Computed values

DFT-r2SCAN run on trigonal In₂Zr₈C₃N₃ (P3̄m1, no. 164) finished: formation enthalpy = -1.26 eV/atom
r2SCAN+rVV10 run on tetragonal Cu₂BaSb₃ (I4/mmm, no. 139) finished: formation enthalpy = -0.39 eV/atom
r2SCAN+rVV10 run on trigonal Ce₂RaS₃ (P3̄m1, no. 164) finished: formation enthalpy = -2.28 eV/atom
DFT-r2SCAN run on monoclinic MgCa₃Ba₆ (P2₁/m, no. 11) finished: formation enthalpy = -0.01 eV/atom
DFT-r2SCAN run on orthorhombic CuRhMg (Imma, no. 74) finished: formation enthalpy = -0.23 eV/atom
r2SCAN+rVV10 run on K6PbI8 (Fm-3m) finished: formation enthalpy = -1.50 eV/atom
r2SCAN+rVV10 run on monoclinic C₇H₂BrCl₂N (P2₁/c, no. 14) finished: formation enthalpy = 0.08 eV/atom
r2SCAN+U+rVV10 run on KCoBr4 (Fddd) finished: formation enthalpy = -0.86 eV/atom
DFT-r2SCAN run on monoclinic IrY₂Ge (P2₁/m, no. 11) finished: formation enthalpy = -0.94 eV/atom
DFT-r2SCAN run on Ba4IrIn (C2/c) finished: formation enthalpy = -0.31 eV/atom
DFT-r2SCAN run on monoclinic Sr₂O₂H₂IBr (Cm, no. 8) finished: formation enthalpy = -2.11 eV/atom
r2SCAN+rVV10 run on Ba4As2S (I-42d) finished: formation enthalpy = -1.69 eV/atom
r2SCAN+rVV10 run on orthorhombic TiBaSe₃ (Cmc2₁, no. 36) finished: formation enthalpy = -1.78 eV/atom
r2SCAN+U run on monoclinic PuCa₂TlBr₈ (P2/m, no. 10) finished: formation enthalpy = -1.95 eV/atom
DFT-r2SCAN run on tetragonal GaCu₄Ca₂Si₃ (P4̄m2, no. 115) finished: formation enthalpy = -0.38 eV/atom
DFT-r2SCAN run on TiAu3Zn2 (P4/mmm) finished: formation enthalpy = -0.33 eV/atom
r2SCAN+U run on YbMn2SbO6 (P21/c) finished: formation enthalpy = -2.30 eV/atom
DFT-r2SCAN run on trigonal Ni₂YLaSi₂ (P3̄m1, no. 164) finished: formation enthalpy = -0.77 eV/atom
DFT-r2SCAN run on tetragonal Zn₆AgFe (P4/mmm, no. 123) finished: formation enthalpy = 0.00 eV/atom
DFT-r2SCAN run on monoclinic IrFeTe₄ (P2₁/c, no. 14) finished: formation enthalpy = -0.18 eV/atom
DFT-r2SCAN run on triclinic TiZr₄Sc (P1̄, no. 2) finished: formation enthalpy = 0.07 eV/atom
r2SCAN+rVV10 run on tetragonal TlF (P4/nmm, no. 129) finished: formation enthalpy = -1.89 eV/atom; vs measured: TlF (Pbcm): formation enthalpy = -324.7 kJ/mol (298 K)
DFT-r2SCAN run on orthorhombic Pt₂MgSi (Cmcm, no. 63) finished: formation enthalpy = -0.83 eV/atom
DFT-r2SCAN run on monoclinic OsCa₂Tl₃O₆ (C2/m, no. 12) finished: formation enthalpy = -1.67 eV/atom
r2SCAN+U run on orthorhombic RhNiMgO₄ (Imma, no. 74) finished: formation enthalpy = -1.63 eV/atom
DFT-r2SCAN run on monoclinic PtRh₆Co (C2/m, no. 12) finished: formation enthalpy = 0.00 eV/atom
DFT-r2SCAN run on cubic ordered Hf₀.₅Zr₀.₅Ni₂ (F4̄3m, no. 216) finished: formation enthalpy = -0.42 eV/atom
DFT-r2SCAN run on tetragonal Al₄ZnNi₁₅ (P4/mmm, no. 123) finished: formation enthalpy = -0.36 eV/atom
DFT-r2SCAN run on cubic VKRb₂H₆ (Fm3̄m, no. 225) finished: formation enthalpy = -0.25 eV/atom
r2SCAN+U run on triclinic CrMgBi₂O₆ (P1̄, no. 2) finished: formation enthalpy = -1.88 eV/atom
DFT-r2SCAN run on monoclinic RhSc₂Si₂ (C2/m, no. 12) finished: formation enthalpy = -1.04 eV/atom
DFT-r2SCAN run on BaCd (Pm-3m) finished: formation enthalpy = -0.35 eV/atom